DFT results

scalar-relativistic ωB97M-V predicts that a free pair of neutral hydrogen and arsenic atoms (b = 0 trajectory on the lowest electronic state found, as a function of relative translational energy) (remark: not checked against measurements) has a turning-point distance for a collision energy of 1 eV of 1.070 Å, a turning-point distance for a collision energy of 3 eV of 1.003 Å, a turning-point distance for a collision energy of 10 eV of 0.864 Å, a turning-point distance for a collision energy of 30 eV of 0.680 Å, a turning-point distance for a collision energy of 100 eV of 0.4542 Å and a turning-point distance for a collision energy of 300 eV of 0.2918 Å.

r2SCAN+rVV10 gives W single atom on a free-standing 1H-MoS2 monolayer with a single O-for-S substitution in the top S layer (relaxed adsorption geometry, approach from above, periodic sheet of 81 atoms) an absolute HOMO level on the vacuum scale, atom side of -5.00 eV and a bottom empty electronic level, measured from the vacuum level on the side where the atom sits of -4.38 eV.

rev-vdW-DF2//r2SCAN+rVV10 predicts that the etch step *ReO3 + *F → ReO3F(g) (the Re is an adatom, and takes F from the terrace) on Re(0001) with 1.0 F per nm² on its terrace (1.05 nm² cell) (remark: not checked against measurements) has a reaction energy including product desorption of 2.60 eV.

DFT-r2SCAN gives an O atom (bonded to 2 In and 1 Ga at 1.86 to 2.14 Å) in amorphous In-Ga oxide (In:Ga = 3:1) (defect-free, quenched sample 3) (remark: such values missed their lab check; a learned potential made the glass) a nuclear quadrupole coupling constant C_Q of ¹⁷O of 5.41 MHz and an asymmetry parameter of the nuclear quadrupole interaction of 0.24.

DFT-r2SCAN predicts that a substitutional S impurity at the N site (SN) in AlN (lowest-energy configuration for each charge state) (remark: not checked against measurements) has a defect relaxation volume in charge state +1 at E_F = E_VBM of 12.4 Å^3, a relaxation volume of the defect with charge +1, electron chemical potential at the CBM of 19.2 Å^3, a slope of defect formation energy vs. (001) biaxial tensile strain, charge state +1, Fermi level at VBM of -148 meV/% and a slope of defect formation energy vs. tensile strain, uniaxial stress along [100], charge +1, Fermi level at the valence band edge of -53 meV/%.

B3LYP-D4/C-PCM with no outer waters predicts that aqueous [CrF4(H2O)2]⁻ (octahedral, quartet) has a minimum chromium-to-fluorine bond distance of 1.878 Å, a maximum Cr–F bond length of 1.903 Å and a length of the Cr–O(aqua) bond of 2.112 Å.

DFT-r2SCAN predicts that an O atom (bonded to 2 Ga and 1 Zn; 3.85 Å from the defect) at an O vacancy (charge 0; the missing O was bonded to 1 In, 1 Ga and 2 Zn; nearest metals In at 1.9 Å, Zn at 2.0 Å, Zn at 2.2 Å, Ga at 2.3 Å and Zn at 3.6 Å) in amorphous InGaZnO4 of low density (5.53 g/cm³) (remark: not checked against measurements; a learned potential made the glass; with the core hole its sign may differ) has an initial-state O 1s core-level shift (CLS) from the mean O binding energy in the defect-free film of -0.24 eV and an initial-state contribution to the O 1s binding energy shift, referenced to the same atom with no defect present of -0.06 eV.

r2SCAN ΔSCF predicts that an O atom (neighbours Ga at 1.84 Å (which has 4 O), Zn at 1.99 Å (4 O), Zn at 2.02 Å (4 O)) in a-InGaZnO (In:Ga:Zn = 1:1:4) (quenched structure 1, no defects) (remark: not checked against measurements; a learned potential made the glass) has an O 1s chemical shift in binding energy, referenced to the average of all O sites in the defect-free film of -0.31 eV.

transition-state theory on r2SCAN+rVV10 predicts that the reaction triazole → C2H2N3* + H* (by N-H scission, opening one of the surface's Si-O bonds; triazole = 1,2,4-triazole) on amorphous SiO2 with 4.1 OH per nm² (1.45 nm² cell, gas at 10 Pa) (remark: this method missed its lab check on sticking probabilities; one patch of a glass that a learned potential made; the slab has a lower form; with estimated vibrations) has a log10 A (s⁻¹), reaction from the adsorbed state, 250 °C of 11.4 and a log k (base 10, k in s⁻¹) for the surface reaction from the adsorbed state at 250 °C of -3.4.

DFT-PBEsol predicts that the band of the rock of SiH2 bonded to C and Si (mixed with the motion of the slab's own bonds; one mode per cell) at the reacting site before the step SiH2CH3* → SiH* + CH4(g) (at two bonded surface atoms (Si-SiH2CH3 and Si-H)) on Si(110) with adsorbed H covering the rest of the surface (cell area 1.3 nm²) (remark: not checked against measurements; less sure, as it couples to atoms that were held; rough, from few k-points) has an IR intensity per cell summed over both in-plane directions of 0.9 km/mol.

DFT-r2SCAN gives a Ti–N defect pair (Ti_Hf–N_i) in monoclinic HfO2 [P21/c] (charge -1, at a 3-fold site of O, C1 symmetry, atom: the defect's N, with 1 O, 1 Ti and 2 Hf as neighbours) (remark: the structure may be metastable in r2SCAN) an ω_E (stiffest axis, all other atoms clamped) of 766 1/cm, a single-atom vibrational frequency along the axis of intermediate stiffness with all other atoms frozen of 560 1/cm and a lowest principal Einstein frequency of the atom with the rest of the lattice held fixed of 438 1/cm.

PBE0-D3(BJ)/SMD//B3LYP-D4 gives NH2O⁻-induced Si–Si cleavage of Si(SiH3)2(OH)-SiH3 in water (cluster model for Si) (associative pathway, 3 additional explicit waters, etchant concentration 1 mol/L) (remark: this method missed its lab check) a ΔG‡(25 °C, largest rise from reactants or any earlier minimum) of 52.8 kJ/mol and a log₁₀(k_TST/s⁻¹) per bond (25 °C, [etchant] = 1 M) of 3.6.

harmonic transition-state theory on rev-vdW-DF2 gives the reaction TiCpCl3* + SiH3* → TiCpCl2* + SiH3Cl* on Si-terminated C54-TiSi2(111) (remark: this method missed its lab check on barriers; only an estimate, as no saddle converged) a log10(k_f/s⁻¹) at 200 °C, per site at unit coverages of 7.2, a log10(k_f/s⁻¹) at 300 °C, per site at unit coverages of 8.0 and a log10(k_f/s⁻¹) at 400 °C, per site at unit coverages of 8.5.

HSE06 on r2SCAN geometries predicts that a Zn atom (bonded to 3 O; to 4 O without the defect; 1.63 Å from the defect) at an O vacancy (charge 0; the missing O was bonded to 1 In, 1 Ga and 1 Zn; nearest metals Ga at 1.5 Å, Zn at 1.6 Å, In at 2.1 Å, In at 3.2 Å and In at 3.4 Å) in a-InGaZnO (In:Ga:Zn = 4:2:3) (remark: such values missed their lab check; a learned potential made the glass) has a ⁶⁷Zn NMR quadrupolar coupling parameter C_Q of 23.7 MHz.

ωB97X-D3(BJ) gives gaseous RuH2(PF3)3⁻ (doublet, anion of: dihydridotris(trifluorophosphine)ruthenium) a ZPVE of 1.232 eV.

ωB97X-D3(BJ) gives gaseous VOCl3⁻ (doublet, anion of: trichlorooxovanadium) a ZPVE of 0.183 eV, an ω_min (harmonic) of 57 1/cm and a highest vibrational frequency in the harmonic approximation of 1122 1/cm.

ωB97M-V//ωB97X-D3(BJ) gives the gas-phase dissociative electron attachment e⁻ + RuCpCl(CO) → RuCl(CO) + Cp⁻ (remark: not checked against measurements; a ground state's spin is unsure) a thermodynamic threshold (T = 0 K) of 2.26 eV.

transition-state theory on PBE0-D3(BJ) gives the gas-phase reaction AlMe3 + HF → AlMe2F + CH4 (remark: not checked against measurements; the reactants first form a complex; the barrier from the reactants' complex may be much higher) a log10 of the pseudo-first-order rate constant in s⁻¹ at 100 Pa of co-reactant and 200 °C of 6.2, a log10 of the pseudo-first-order rate constant in s⁻¹ at 100 Pa of co-reactant and 300 °C of 5.6 and a log10 of the pseudo-first-order rate constant in s⁻¹ at 100 Pa of co-reactant and 400 °C of 5.3.

DFT-r2SCAN predicts that a Zn atom (bonded to 4 O; 2.88 Å from the defect) at an O vacancy holding two H (charge 0; as two H on metals; the missing O was bonded to 4 Zn; nearest metals Zn at 1.7 Å, Zn at 1.8 Å, Zn at 2.8 Å, Zn at 2.9 Å and Zn at 3.7 Å) in amorphous oxide of Ga and Zn in the atomic ratio 1:5 (remark: not checked against measurements; a learned potential made the glass; with the core hole its sign may differ) has an initial-state Zn 1s core-level shift (CLS) from the mean Zn binding energy in the defect-free film of 0.80 eV and an initial-state contribution to the Zn 1s binding energy shift, referenced to the same atom with no defect present of 0.57 eV.

r2SCAN with HSE06 band edges gives a substitutional Ba impurity at the C site (BaC) in 4H-SiC [P63mc] (at the 2b position with 4 silicon neighbors averaging 1.88 Å away, atoms exchanged with the elements in their pure form) (remark: not converged with the cell's size; not checked against measurements) a defect formation energy at mid-gap of 12.27 eV and an energetically most favorable charge state, Fermi level halfway between VBM and CBM of 2 e.

DFT-HSE06 predicts that a substitutional In impurity at the Sn site (InSn) in tetragonal rutile SnO2 (each chemical potential set to the energy per atom of the pure element) (remark: a lower state may be missing; not checked against measurements) has a defect formation energy at mid-gap of 1.98 eV, an energetically most favorable charge state, Fermi level halfway between VBM and CBM of -1 e, an E_form at the VBM (q = +1) of 2.87 eV, an E_form at the VBM (q = 0) of 2.90 eV and an E_form at the VBM (q = -1) of 3.41 eV.

RPBE gives a regular Al-O bond near the interface of Al2O3 on Ge(001) (0.9 Å into the amorphous Al2O3 from interface 1, the upper (001) face of Ge against Al2O3, total charge 0, reaction: Al-O + H2 → Al-H + H-O) (remark: one path at one site in one model; the end is hardly a minimum; not checked against measurements) an E_TS − E_FS of 0.02 eV and an energy of the final state relative to the initial state of 2.34 eV.

transition-state theory on rev-vdW-DF2//r2SCAN+rVV10 predicts that the reaction O-H* + SiCl4 → O-SiCl3* + HCl (first ligand exchange) on hydroxylated (0001) surface of α-Al2O3 with a bridging OH density of 15.3 nm⁻² (1.37 nm² surface cell) (remark: r2SCAN+rVV10 missed its lab check on barriers) has a log10 k_ads→TS (k in s⁻¹) at 300 °C of 5.4 and a log10 k_ads→TS (k in s⁻¹) at 400 °C of 6.4.

DFT-PBEsol gives O at an interstitial site (O_i) in tetragonal Zr2Si [I4/mcm] (remark: not checked against measurements) a formation energy above that of the most favorable O site, at the Zr-rich extreme where the formation energy of a native defect falls to zero of 0.00 eV, a formation energy above that of the most favorable O site, at the Si-rich extreme where the formation energy of a native defect falls to zero of 0.00 eV and a formation energy above that of the most favorable O site, for chemical potentials at the middle of their allowed range of 0.00 eV.

RPBE//rev-vdW-DF2 gives SiC* dissociation to C* and Si* on the Al/Rh termination of RhAl(110) (remark: not checked against measurements) a surface reaction energy ΔE, each adsorbate in its own cell of 0.51 eV.

optB88-vdW//rev-vdW-DF2 predicts that an overlayer of (CH3)3CN on Si-terminated NbSi2(10-12) (surface cell area 2.05 nm²) (remark: not checked against measurements) has an E_f/adsorbate (mean) at 3.9 per nm², gas references CH4, NH3 and H2 of 1.99 eV.

CCSD(T)//ωB97X-D3(BJ) gives the gas-phase dissociative electron attachment e⁻ + MoCp(OH) → Mo(OH)⁻ + Cp (remark: not checked against measurements; some of this molecule's thresholds have a large triples correction) a thermodynamic threshold (T = 0 K) of 3.45 eV.

r2SCAN+rVV10 predicts that wz-Al0.75Sc0.25N with a cation-site In concentration of 8.33% (stress-free, Al32Sc12In4N48 SQS supercell, one configuration, monodomain) (remark: not checked against measurements) has a stress-form piezoelectric constant (e33) of 2.07 C/m2, a stress-form piezoelectric constant (e31) of -0.69 C/m2, a stress-form piezoelectric constant (e15) of -0.30 C/m2 and an e31,f piezoelectric coefficient of a substrate-clamped film of -1.73 C/m2.

scalar-relativistic CCSD(T) gives an isolated pair of neutral V and I atoms (lowest electronic state found, relative to the separate atoms) (remark: not checked against measurements) an interaction energy ΔE_int at 0.9 Å of 267.3 eV, an interaction energy ΔE_int at 1 Å of 178.3 eV, an interaction energy ΔE_int at 1.1 Å of 117.9 eV, an interaction energy ΔE_int at 1.2 Å of 77.71 eV, an interaction energy ΔE_int at 1.3 Å of 52.11 eV and an interaction energy ΔE_int at 1.4 Å of 34.78 eV.

r2SCAN+rVV10//rev-vdW-DF2 predicts that the reaction Ni(tmeda)Cl* + Al(C2H5)3Cl* → Ni(tmeda)(C2H5)Cl* + Al(C2H5)2Cl* on Al/Ni-terminated NiAl(110) (tmeda: tetramethylethylenediamine) (remark: this method puts whole depositions too far uphill) has a surface reaction energy ΔE, each adsorbate in its own cell of 0.29 eV.

B3LYP-D4/C-PCM with no outer waters predicts that aqueous [GaCl(H2O)5]²⁺ (octahedral, singlet) has an O–H bond length for the most positively charged H of 0.974 Å, an E_ZPE of 334.7 kJ/mol and a CN_Ga of 6.

HSE06 on r2SCAN+rVV10 geometries gives In replacing Ga at the 180° (10-10) DW in wurtzite-phase GaN (IDB* zigzag wall, q = 0, 99 Å² of wall per defect) (remark: not checked against measurements) a defect-to-DW binding energy (positive means attraction) of 0.007 eV and an abs(ΔE) between the two domains of 0.000 eV.